[DFT-PBEsol] zirconium germanate (space group No. 166): electron effective mass = 0.80 electron masses
[DFT-r2SCAN] Ca2OF2 (space group Cmmm), on the lattice of Sr2OF2: electron effective mass = 0.56 electron masses
[rev-vdW-DF2] SiO2 (space group I41/amd): electron effective mass = 0.42 electron masses; vs experiment: SiO2 (amorphous): electron mass 0.5 m_e (film, tunnelling effective mass, thermally grown thin oxide, Fowler-Nordheim tunnelling)
[LAK] LaYAl2O6 (space group R32): electron effective mass = 1.25 electron masses
[DFT-PBE] Hf2 O6 Zr1 (space group No. 164): electron effective mass = 0.97 electron masses
[DFT (LDA)] Al1 Ga1 In2 S6 (space group No. 146), R3-type order, 88% pairs of dissimilar atoms: electron effective mass = 0.10 electron masses
[DFT-PBEsol] barium manganite (space group No. 160): electron effective mass = 2.37 electron masses
[DFT-PBEsol] Ga7P2As5 (space group R3m): electron effective mass = 0.05 electron masses
[mBJ] magnesium metavanadate (space group No. 12), under 4 GPa (remark: doubtful): electron effective mass = 1.68 electron masses
[DFT-PBE] Ge1 Hf1 O6 Pb1 (space group No. 3): electron effective mass = 1.39 electron masses
[PBEsol+D3(BJ)] AlSe, sheet, +1.5% uniaxial strain along a shortest lattice vector, other dimensions held: electron effective mass = 0.32 electron masses
[vdW-DF-cx] Ga3 N1 P2 (space group No. 36), uniaxial strain ∥ [001]: +0.8%: electron effective mass = 0.12 electron masses